HISS gives a silicon vacancy (V_Si) in the vicinity of the Si(110)-SiO2 interface (4.7 Å into the Si from interface 1, Si coordination 4) (remark: one site in one model; a nearby site is lower; a lower state of another sort isn't counted; the same calculation in HSE06 missed its lab check) an Et − Ev (+1/0), Si of 0.13 eV.